First-principles data

compound, symmetry, case, functional, remark, result
rhombohedral Ta2C (tantalum carbide), R-3m, "(11-20) facet, 7.7 Å film", GGA-PBEsol, -, mean distance to the nearest neighbour 2.099 Å; distance between the film's outermost nuclei 6.089 Å; shortest distance between two atoms 2.062 Å
Sb2SeTe2, R3m, "sheet, 3 layers", PBE+D3(BJ), -, mean distance to the nearest neighbour 2.953 Å; height between the outermost atoms 26.77 Å; mean spacing of the layers 9.765 Å
monoclinic ordered GaSe0.25S0.75, Cm, "isolated sheet, 2 layers", r²SCAN+D3(BJ), -, mean distance to the nearest neighbour 2.347 Å; height between the outermost atoms 12.57 Å; mean spacing of the layers 7.856 Å
monoclinic TiPdSi2 (titanium palladium silicide), P21/m, "(001) facet, 13.7 Å film", GGA-PBEsol, -, mean distance to the nearest neighbour 2.424 Å; distance between the film's outermost nuclei 12.75 Å; shortest distance between two atoms 2.326 Å
C16 NiZr2, -, "(101) facet, 10.2 Å film", GGA-PBE, -, mean distance to the nearest neighbour 2.641 Å; distance between the film's outermost nuclei 8.664 Å; shortest distance between two atoms 2.544 Å
tetragonal SrLaCuO4 (strontium lanthanum copper oxide), I4mm, "(100) facet, 9.5 Å film", LDA, -, mean distance to the nearest neighbour 2.066 Å; distance between the film's outermost nuclei 8.051 Å; shortest distance between two atoms 1.821 Å
HfVGe, I4/mmm, "(001) surface, 21.6 Å film", GGA-PBE, -, mean distance to the nearest neighbour 2.652 Å; distance between the film's outermost nuclei 18.90 Å; shortest distance between two atoms 2.624 Å
hexagonal Na3P, P63/mmc, "(0001) surface, 8.8 Å film", GGA-PBEsol, -, mean distance to the nearest neighbour 2.885 Å; distance between the film's outermost nuclei 7.205 Å; shortest distance between two atoms 2.845 Å
rhombohedral Li-Sn compound Li5Sn2, R-3m, "(0001) facet, 19.8 Å film", GGA-PBE, -, mean distance to the nearest neighbour 2.831 Å; distance between the film's outermost nuclei 19.35 Å; shortest distance between two atoms 2.778 Å
3R-NbSe2, -, "isolated sheet, 2 layers", PBE+D3(BJ), -, mean distance to the nearest neighbour 2.597 Å; height between the outermost atoms 9.622 Å; mean spacing of the layers 6.247 Å
monoclinic Ta-Nb-Al compound Ta2NbAl9, C2/m, "(100) facet, 8.5 Å film", LDA, -, mean distance to the nearest neighbour 2.671 Å; distance between the film's outermost nuclei 7.355 Å; shortest distance between two atoms 2.607 Å
AlP (aluminum phosphide), -, "(110)-oriented film, about 8 Å thick, with N for the outermost P", GGA-PBE, -, mean distance to the nearest neighbour 2.032 Å; height between the outermost atoms 4.588 Å; distance from a replaced site to the nearest atom of the rest of the film 1.868 Å
hexagonal MoP (molybdenum phosphide), P-6m2, "(11-20) facet, 8.1 Å film", GGA-PBE, -, mean distance to the nearest neighbour 2.423 Å; distance between the film's outermost nuclei 6.751 Å; shortest distance between two atoms 2.390 Å
orthorhombic WMo2Si6 (tungsten molybdenum silicide), C222, "(001) facet, 6.5 Å film", LDA, -, mean distance to the nearest neighbour 2.510 Å; distance between the film's outermost nuclei 4.452 Å; shortest distance between two atoms 2.431 Å
tetragonal CePt2Si2 (cerium platinum silicide), P4/nmm, "(100) facet, 6.3 Å film", GGA-PBEsol, -, mean distance to the nearest neighbour 2.532 Å; distance between the film's outermost nuclei 4.443 Å; shortest distance between two atoms 2.353 Å
tetragonal PbPd2As2 (lead palladium arsenide), P4/nmm, "(100) facet, 6.6 Å film", GGA-PBE, -, mean distance to the nearest neighbour 2.596 Å; distance between the film's outermost nuclei 5.063 Å; shortest distance between two atoms 2.451 Å
trigonal Pb2SnSeTe2, P-3m1, "(11-20) facet, 8.9 Å film", r²SCAN, -, mean distance to the nearest neighbour 2.917 Å; distance between the film's outermost nuclei 6.969 Å; shortest distance between two atoms 2.871 Å
monoclinic ordered SnSe0.75S1.25, Cm, "isolated sheet, 2 layers", PBE+D3(BJ), -, mean distance to the nearest neighbour 2.619 Å; height between the outermost atoms 9.179 Å; mean spacing of the layers 5.920 Å
trigonal ordered In0.5Al0.5N, P3m1, "(11-20) facet, 6.6 Å film", r²SCAN, -, mean distance to the nearest neighbour 1.926 Å; distance between the film's outermost nuclei 5.545 Å; shortest distance between two atoms 1.770 Å
hexagonal WO3, P6/mmm, "(11-20) facet, 12.3 Å film", GGA-PBEsol, -, mean distance to the nearest neighbour 1.900 Å; distance between the film's outermost nuclei 10.61 Å; shortest distance between two atoms 1.850 Å
TiBi2AlO6, R-3, "(11-20) surface, 5.5 Å film", GGA-PBEsol, -, mean distance to the nearest neighbour 1.888 Å; distance between the film's outermost nuclei 4.813 Å; shortest distance between two atoms 1.715 Å
tetragonal ordered Ge0.5Si0.5O2, I41md, "(110) facet, 6.5 Å film", GGA-PBEsol, -, mean distance to the nearest neighbour 1.773 Å; distance between the film's outermost nuclei 6.217 Å; shortest distance between two atoms 1.711 Å
monoclinic Hg2As3I, C2/c, "(001) facet, 16.6 Å film", GGA-PBE, -, mean distance to the nearest neighbour 2.615 Å; distance between the film's outermost nuclei 15.87 Å; shortest distance between two atoms 2.439 Å
trigonal Ge3C, P3m1, "(11-20) facet, 5.4 Å film", LDA, -, mean distance to the nearest neighbour 2.069 Å; distance between the film's outermost nuclei 4.795 Å; shortest distance between two atoms 1.493 Å
orthorhombic V-Co-Ag compound VCoAg, Imm2, "(100) facet, 5.9 Å film", GGA-PBE, doubtful, mean distance to the nearest neighbour 2.343 Å; distance between the film's outermost nuclei 5.094 Å; shortest distance between two atoms 2.221 Å
GeSn2N4, P21/m, "(010) surface, 6.6 Å film", GGA-PBEsol, -, mean distance to the nearest neighbour 1.888 Å; distance between the film's outermost nuclei 5.736 Å; shortest distance between two atoms 1.749 Å
La4BiSb, I4mm, "(100) surface, 4.7 Å film", GGA-PBE, -, mean distance to the nearest neighbour 3.248 Å; distance between the film's outermost nuclei 3.065 Å; shortest distance between two atoms 3.201 Å
rhombohedral SnPbSe2Te, R3m, "isolated sheet, 2 layers", rVV10, -, mean distance to the nearest neighbour 2.921 Å; height between the outermost atoms 17.12 Å; mean spacing of the layers 9.868 Å
PbSnBi2, P3m1, "(11-20) surface, 7.6 Å film", GGA-PBE, -, mean distance to the nearest neighbour 3.108 Å; distance between the film's outermost nuclei 5.126 Å; shortest distance between two atoms 3.068 Å
tetragonal VF2 (vanadium fluoride), P42/mnm, "(001) facet, 6.5 Å film", GGA-PBEsol, -, mean distance to the nearest neighbour 1.993 Å; distance between the film's outermost nuclei 4.755 Å; shortest distance between two atoms 1.982 Å
rhombohedral ordered In0.8Al0.2P0.2As0.8, R3m, "(11-20) facet, 4.3 Å film", GGA-PBE, -, mean distance to the nearest neighbour 2.536 Å; distance between the film's outermost nuclei 2.852 Å; shortest distance between two atoms 2.424 Å
monoclinic Ti-W compound TiW4, C2/m, "(100) facet, 12.8 Å film", GGA-PBEsol, -, mean distance to the nearest neighbour 2.616 Å; distance between the film's outermost nuclei 11.17 Å; shortest distance between two atoms 2.509 Å